We ran PBEsol+DMFT on LaFe₄Al₈ (I4/mmm) and found that its largest lasting magnetic moment of any d shell in the paramagnetic regime is 1.076 μB, its max. d-shell μ_inst is 1.967 μB and its quasi-particle mass in units of the bare band mass is 2.730.

When SbNiF6 (R-3) is calculated with PBEsol+DMFT, the largest lasting magnetic moment of any d shell in the paramagnetic regime is 1.888 μB and the max. d-shell μ_inst is 1.925 μB.

When gamma-trititanium pentoxide is calculated with PBEsol+DMFT, the largest lasting magnetic moment of any d shell in the paramagnetic regime is 0.453 μB, the max. d-shell μ_inst is 1.347 μB and the quasi-particle mass in units of the bare band mass is 1.565.

We ran PBEsol+DMFT on magnesium chromite (Fd-3m) (remark: not the ground state) and found that its largest lasting magnetic moment of any d shell in the paramagnetic regime is 2.912 μB and its max. d-shell μ_inst is 3.051 μB.

When Y₂CoNi₄Si₃ (P-4m2) is calculated with PBEsol+DMFT, the largest lasting magnetic moment of any d shell in the paramagnetic regime is 1.083 μB, the max. d-shell μ_inst is 1.665 μB and the quasi-particle mass in units of the bare band mass is 2.163.

We ran PBEsol+DMFT on Co3PO8 (R-3m) (at 20 GPa) and found that its largest lasting magnetic moment of any d shell in the paramagnetic regime is 0.598 μB, its max. d-shell μ_inst is 1.394 μB and its quasi-particle mass in units of the bare band mass is 2.099.

When ZrCoGa₂ (Cmcm) is calculated with PBEsol+DMFT, the largest lasting magnetic moment of any d shell in the paramagnetic regime is 0.108 μB, the max. d-shell μ_inst is 1.410 μB and the quasi-particle mass in units of the bare band mass is 1.218.

We ran PBEsol+DMFT on TiVAs (P-62m) and found that its largest lasting magnetic moment of any d shell in the paramagnetic regime is 0.795 μB, its max. d-shell μ_inst is 2.053 μB and its quasi-particle mass in units of the bare band mass is 1.630.

We ran PBEsol+DMFT on dicobalt nitride (Pnnm) and found that its largest lasting magnetic moment of any d shell in the paramagnetic regime is 0.301 μB, its max. d-shell μ_inst is 1.552 μB and its quasi-particle mass in units of the bare band mass is 1.646.

We ran PBEsol+DMFT on FeGe2 (I4/mcm) (+1% uniaxial strain along [100]) and found that its largest lasting magnetic moment of any d shell in the paramagnetic regime is 0.947 μB, its max. d-shell μ_inst is 1.908 μB and its quasi-particle mass in units of the bare band mass is 2.660.

We ran PBEsol+DMFT on TiRhCoPb (R3m) and found that its largest lasting magnetic moment of any d shell in the paramagnetic regime is 1.107 μB and its max. d-shell μ_inst is 1.605 μB.

When HfNi7 (P-6m2) (+3.6% shear strain between [1-100] and [0001]) is calculated with PBEsol+DMFT, the largest lasting magnetic moment of any d shell in the paramagnetic regime is 0.280 μB, the max. d-shell μ_inst is 1.048 μB and the quasi-particle mass in units of the bare band mass is 1.789.

When Fe4SnC2Se (P-6m2) is calculated with PBEsol+DMFT, the largest lasting magnetic moment of any d shell in the paramagnetic regime is 1.182 μB, the max. d-shell μ_inst is 2.077 μB and the quasi-particle mass in units of the bare band mass is 2.197.

When La4CoBi2 (Cmmm) is calculated with PBEsol+DMFT, the largest lasting magnetic moment of any d shell in the paramagnetic regime is 0.047 μB, the max. d-shell μ_inst is 1.388 μB and the quasi-particle mass in units of the bare band mass is 1.034.

We ran PBEsol+DMFT on Mn₄Pt₂CuAg (C222) and found that its largest lasting magnetic moment of any d shell in the paramagnetic regime is 3.842 μB and its max. d-shell μ_inst is 3.946 μB.

We ran PBEsol+DMFT on TaCr₄Al₃ (P4/mmm) and found that its largest lasting magnetic moment of any d shell in the paramagnetic regime is 3.049 μB and its max. d-shell μ_inst is 3.395 μB.

We ran PBEsol+DMFT on dicobalt silicide (Fm-3m) and found that its largest lasting magnetic moment of any d shell in the paramagnetic regime is 0.268 μB, its max. d-shell μ_inst is 1.385 μB and its quasi-particle mass in units of the bare band mass is 1.524.

When TaFe₂B₄ (Immm) is calculated with PBEsol+DMFT, the largest lasting magnetic moment of any d shell in the paramagnetic regime is 0.703 μB, the max. d-shell μ_inst is 1.823 μB and the quasi-particle mass in units of the bare band mass is 2.009.

When B2 NiMn is calculated with PBEsol+DMFT, the largest lasting magnetic moment of any d shell in the paramagnetic regime is 3.539 μB and the max. d-shell μ_inst is 3.689 μB.

We ran PBEsol+DMFT on Mn₄FeCo₃ (Pmmm) and found that its largest lasting magnetic moment of any d shell in the paramagnetic regime is 3.071 μB and its max. d-shell μ_inst is 3.346 μB.

We ran PBEsol+DMFT on CsCoBr3 (P63/mmc) and found that its largest lasting magnetic moment of any d shell in the paramagnetic regime is 2.924 μB and its max. d-shell μ_inst is 2.939 μB.

We ran PBEsol+DMFT on WMo₅ (P-3m1) and found that its largest lasting magnetic moment of any d shell in the paramagnetic regime is 0.055 μB, its max. d-shell μ_inst is 1.747 μB and its quasi-particle mass in units of the bare band mass is 1.084.

We ran PBEsol+DMFT on Co7Ga (I4/mmm) and found that its largest lasting magnetic moment of any d shell in the paramagnetic regime is 0.668 μB, its max. d-shell μ_inst is 1.585 μB and its quasi-particle mass in units of the bare band mass is 2.085.

When MnHfF6 (R-3) is calculated with PBEsol+DMFT, the largest lasting magnetic moment of any d shell in the paramagnetic regime is 4.913 μB and the max. d-shell μ_inst is 4.921 μB.

We ran PBEsol+DMFT on layered perovskite Sr₂MoO₄ (I4/mmm) and found that its largest lasting magnetic moment of any d shell in the paramagnetic regime is 0.858 μB, its max. d-shell μ_inst is 1.847 μB and its quasi-particle mass in units of the bare band mass is 2.018.

We ran PBEsol+DMFT on TiRu₄NiAl₂ (R-3m) and found that its largest lasting magnetic moment of any d shell in the paramagnetic regime is 0.132 μB, its max. d-shell μ_inst is 1.518 μB and its quasi-particle mass in units of the bare band mass is 1.269.

We ran PBEsol+DMFT on barium iron molybdate (P4/mmm) and found that its largest lasting magnetic moment of any d shell in the paramagnetic regime is 4.668 μB and its max. d-shell μ_inst is 4.704 μB.

When Fe₃GaN (Cmcm) is calculated with PBEsol+DMFT, the largest lasting magnetic moment of any d shell in the paramagnetic regime is 1.604 μB, the max. d-shell μ_inst is 2.237 μB and the quasi-particle mass in units of the bare band mass is 2.831.

We ran PBEsol+DMFT on Ti₆CrCo₅ (Cmmm) and found that its largest lasting magnetic moment of any d shell in the paramagnetic regime is 0.403 μB, its max. d-shell μ_inst is 1.867 μB and its quasi-particle mass in units of the bare band mass is 1.552.

We ran PBEsol+DMFT on Mn2Ga3 (P-3m1) (-1.2% biaxial strain in the (0001) plane) and found that its largest lasting magnetic moment of any d shell in the paramagnetic regime is 1.750 μB and its max. d-shell μ_inst is 2.530 μB.

We ran PBEsol+DMFT on Sr₃MnN₃ (P6₃/m) ((0001)-plane biaxial strain: -0.5%) and found that its largest lasting magnetic moment of any d shell in the paramagnetic regime is 1.773 μB, its max. d-shell μ_inst is 2.324 μB and its quasi-particle mass in units of the bare band mass is 3.202.

When Sc2TiN3 (I4/mmm) is calculated with PBEsol+DMFT, the largest lasting magnetic moment of any d shell in the paramagnetic regime is 0.084 μB, the max. d-shell μ_inst is 1.375 μB and the quasi-particle mass in units of the bare band mass is 1.110.